First-principles data

BaAl2AuZn in I4mm by rev-vdW-DF2 -> volume 22.5 Å³ per atom
calcium tin oxide in Imma by r²SCAN -> density 5.451 g/cm³, mean distance to the nearest neighbour 2.110 Å, lattice constant a 5.649 Å, lattice constant b 7.932 Å, lattice constant c 5.624 Å, shortest distance from Sn to another atom 2.051 Å [experiment: CaSnO3 (perovskite type, Pnma): density = 5.572 g/cm³ (X-ray cell volume)]